InAu2Sb (No. 6), neutral Au vacancy (V_Au) (next to 2 Au, 4 In and 2 Sb), 32-atom supercell, elemental reference states by SOGGA (remark: doubtful: it includes the strain energy of another functional's geometry) → defect formation enthalpy ΔHf 0.76 eV
CaCu6O8 (Fm-3m), neutral O vacancy, 30-atom cell, from the pure elements by r2SCAN meta-GGA → defect formation enthalpy ΔHf 2.19 eV
YRhZn4 (No. 216), neutral Rh vacancy (V_Rh), 24-atom supercell, elemental reference states by revTPSS (remark: doubtful: it includes the strain energy of another functional's geometry) → defect formation enthalpy ΔHf 3.32 eV
Mg13Co (No. 12), neutral Mg vacancy (V_Mg) (site 2 of 5), supercell size: 28 atoms, chemical potential limit: Mg-rich by HSE06 hybrid DFT (remark: doubtful: it includes the strain energy of another functional's geometry) → defect formation enthalpy ΔHf 0.86 eV